According to RPA@r2SCAN, tetragonal ZnMg3N2O [P4/mmm] has an energy of formation of -1.26 eV/atom.